First-principles data

Compound & Space group & System & Functional & Remark & Result \\
\hline
NiC4N2H8O4 & C2/m & nanosheet, layer count 2 & r2SCAN meta-GGA & - & hole mass (harmonic mean over directions) 1.027 m_e; largest spin moment on one atom 1.674 μB \\
Hf6NiTe2 & P31m & P substituting for Te, 1 in 6 & r2SCAN meta-GGA & - & density of states within about 0.4 eV of the Fermi level 0.560 states/eV per atom \\
Ba2WInO6 & Fm-3m & La atom occupying a Ba lattice site, 1/8 substitution & BLYP & doubtful: it includes the strain energy of another functional's geometry & substitution energy 0.6 eV \\
Cs2CaClI3 & Immm & (0 1 0) face, slab thickness = 15.1 Å & SG4 & - & calculated band gap 3.7 eV \\
Zn4Al3InN4O4 & P1 & - & r2SCAN meta-GGA & - & mean distance from In to its 4 nearest neighbours 2.112 Å \\
Hf2NbMn3 & P4/mmm & - & BEEF-vdW & - & density of states within about 0.4 eV of the Fermi level 1.053 states/eV per atom; spin polarisation near the Fermi level -37.33 %; largest spin moment on one atom 0.755 μB \\
Al2InGa3As2Sb4 & C2 & - & SevenNet-l3i5 (machine-learned potential) & - & shear modulus (Hill average) 9.29 GPa; Young's modulus (Hill average) 26.28 GPa; highest zone-centre vibration of the computed cell 232.8 cm⁻¹; Poisson's ratio (Hill average) 0.414; longitudinal speed of sound in a polycrystal 3.247 km/s; transverse speed of sound in a polycrystal 1.242 km/s \\
Zn3In2Se6 & R3 & Zr atom occupying an In lattice site (site 2 of 2), 1/6 substitution & r2SCAN meta-GGA & - & lattice constant a 7.022 Å; lattice constant c 20.07 Å; mean distance from the doped site to its 4 nearest neighbours 2.566 Å; change in volume per atom 0.865 % \\
TiWCo8Al2 & P3m1 & neutral Co-on-Al antisite defect (next to 3 Al, 12 Co and 1 Ti), 36 atoms per supercell & r2SCAN meta-GGA & - & mean outward shift of the defect site's first shell of neighbours -0.021 Å; largest shift of a host atom 0.135 Å \\
FeCo4Ni7 & P-1 & (0 0 1) face, slab thickness = 18.0 Å & DFT (PBEsol) & - & net moment 1.2 μB/atom \\
NbW3S3Se5 & Cm & neutral vacancy on the Se sublattice (site 5 of 5), 24 atoms per supercell & vdW-DF-cx & - & density of states within about 0.4 eV of the Fermi level 0.203 states/eV per atom \\
MgPt6Pd & Fm-3m & Al substituting for Mg, 1 in 4 & r²SCAN+SOC & - & substitution energy -0.1 eV \\